Simulation summary

According to r²SCAN+rVV10 on rev-vdW-DF2 geometries, an ordered monolayer of the phosphonic acid C6H6F9O3P (R-PO(OH)2 → RPO3H* + ½ H2, R = 1H,1H,2H,2H-perfluorohexyl) on adsorbate-free Ir(111) surface (2.62 × 10¹⁴ molecules/cm², 1 per cell) (remark: not checked against measurements) has a work function of the uncoated surface of 5.65 eV.